Computed values

zincblende Ge0.5Si0.5 in F-43m, cubic, interstitial H atom (H_i), ordered cell, defect charge -1, defect density 1e20 cm⁻³, scattering by free carriers not included | PBEsol (partly with r2SCAN force constants) + T-matrix and Boltzmann transport (remark: the same calculation in r2SCAN missed its lab check on dopants that give free carriers; from a small supercell, whose images affect the defect strongly; the real, disordered material conducts heat much less well) | κL (300 K, massless defect, IFC perturbation only): 69.3 W m-1 K-1
wurtzite Al0.75Sc0.25N with Zn on 4.17% of the cation sites and Si on 4.17% of the cation sites, stress-free, one quasi-random Al32Sc12Si2Zn2N48 cell | PBEsol | stiffened longitudinal acoustic velocity along c: 8.86 km s⁻¹
the reaction Al(N(CH3)2)(EtCp)* → Al(N(CH3)2)* + (EtCp)* on Al/Co-terminated CoAl(110) | harmonic transition-state theory on r2SCAN+rVV10//rev-vdW-DF2 (remark: the same calculation in rev-vdW-DF2 missed its lab check on barriers; the program warned about an electronic state; the slab's lower magnetic state isn't used) | log₁₀ of the forward rate constant kf (s⁻¹) at 200 °C: 7.6 | log₁₀ of the forward rate constant kf (s⁻¹) at 300 °C: 8.8 | log₁₀ of the forward rate constant kf (s⁻¹) at 400 °C: 9.6 | log10 of the site-normalized backward rate constant in s⁻¹ at unit coverages, 300 °C: 7.2
bimolecular gas-phase abstraction step H + VCl4 → VCl3 + HCl | CCSD(T)//ωB97X-D3(BJ) (remark: the same calculation in ωB97M-V missed its lab check on transition metals' reaction enthalpies) | ΔHr(T = 298 K): -123.2 kJ mol⁻¹